DFT results

HSE06 gives the Mg_Al-Y_Al associate in sapphire (alumina) (in its lowest form at each charge) (remark: the supercell may bias an open shell's anisotropy; not checked against measurements) a dΔE_f/dε for (001) in-plane biaxial strain (positive in tension), q = +1, εF = 0 at the VBM of -500 meV/%, a dE_f/dε for uniaxial stress ∥ [100] (ε > 0 in tension, q = +1, EF = E_VBM, min. over orientations) of -217 meV/% and a strain coefficient of the formation energy (tension positive) for uniaxial loading along [100] with free lateral relaxation, most positive over orientations, charge +1, Fermi level at EV of -142 meV/%.